DFT results

r2SCAN+SOC predicts that SrRhAs [P6_3/mmc] has a near-Fermi-level density of states (DOS, window half-width ≈ 0.2 eV) of 0.850 states/eV per atom.
r2SCAN+D3(BJ) predicts that Ga substituting for Nb in Nb2O5 [P-1] (1 in 8) has a net magnetic moment of the simulation cell (spin only) of 2 μB and a maximum atom-resolved spin moment of 0.992 μB.
LAK gives Al7BSb8 [Imm2] (remark: doubtful: it includes the strain energy of another functional's geometry) a ΔE_f of -0.02 eV per atom.
PET-OMat-S (machine-learned potential) predicts that Cs2UBr6 [Fm-3m] has a volume per atom of 41.8 Å3/atom.
HSE06 gives a (10-10) slab of TaIrRh [P6_3/mmc] (d_slab = 11.4 Å) a calculated E_gap of 0.00 eV.
MACE-MPA-0 (machine-learned potential) gives Pb6SSe5 [C2/m] a B_0 of 44 GPa.
PBEsol predicts that TiCoAl2 [R-3m] (remark: without LO-TO splitting) has a maximum zone-center phonon frequency (no LO-TO splitting) of 333 cm⁻¹.
LDA+SOC gives a (110) slab of Mn2FeGe [F-43m] (d_slab = 4.0 Å) an E_vac − E_F of 4.60 eV.
PBEsol predicts that a (110) slab of Al2SiSe [I-42d] (d_slab = 8.0 Å) has a CBM depth below vacuum of 4.40 eV.
r²SCAN gives a neutral Ni-on-Bi antisite in LaNiBi [F-43m] (24-atom cell) an average outward relaxation of the first-neighbor shell around the defect of 0.126 Å and a largest displacement of a host atom of 0.126 Å.
PBEsol predicts that a (010) slab of SnO [P2_12_12_1] (d_slab = 8.2 Å) has a surface energy per unit area of 0.53 J m⁻².
PBEsol gives Zn replacing Mg (Zn_Mg) (next to 2 Ag, 6 Au and 6 Mg) in Mg3Au2Ag2 [C2/m] (substitution level 1/12) a lattice parameter a of 7.913 Å, a lattice constant b of 4.569 Å, a c-axis length of 7.159 Å, an average nearest-neighbor distance at the 14-coordinate dopant site of 2.954 Å and a change in average atomic volume of -1.025 %.